Calculated properties

At the PBEsol on HSE06 geometries level, a rhenium atom occupying a hafnium lattice site (ReHf) in baddeleyite-type hafnium oxide (charge +2, spin 1/2, about C1 symmetry, nucleus: Hf with 7 O at 2.03 to 2.24 Å, 3.43 Å from the atom with the most spin) shows a local spin population from Voronoi analysis of 0.007 electrons.

At the r2SCAN on HSE06 geometries level, a complex of antisite silicon on the carbon sublattice and antisite silicon on the carbon sublattice (SiC–SiC) in 4H-silicon carbide (4H polytype, charge +1, spin 1/2, on the hexagonal site of C and the hexagonal site of C, about Cs symmetry, nucleus: C with 4 Si at 1.81 to 1.91 Å, 3.23 Å from the atom with the most spin) shows a local spin population from Voronoi analysis of 0.019 electrons.

According to r2SCAN on HSE06 geometries, a complex of a substitutional platinum dopant and an interstitial sodium atom (Pt<sub>Si</sub>–Na<sub>i</sub>) in diamond cubic silicon (charge 0, spin 1/2, about C1 symmetry, nucleus: Pt with 4 Si at 2.32 to 2.38 Å and 1 Na at 2.67 Å, part of the defect and with the most spin) (remark: the ground state is unsure) has a local spin population from Voronoi analysis of 0.195 electrons.

At the HSE06 hybrid DFT level, a complex of a fluorine atom occupying an oxygen lattice site and a nitrogen atom occupying an oxygen lattice site (FO–NO) in HfZrO<sub>4</sub> (HZO) (Pc, no. 7) (polar orthorhombic phase, Hf and Zr in alternate (001) planes, charge -1, spin 1/2, on the O site with 1 Hf and 2 Zr at a mean 2.11 Å and the O site with 2 Hf and 2 Zr at a mean 2.19 Å, about C1 symmetry, nucleus: F with 2 Zr at 2.17 to 2.33 Å and 1 Hf at 2.25 Å, part of the defect, 2.17 Å from the atom with the most spin) shows a local spin population from Voronoi analysis of 0.018 electrons and a local p-channel spin population (PAW-sphere projection) of 0.001 electrons.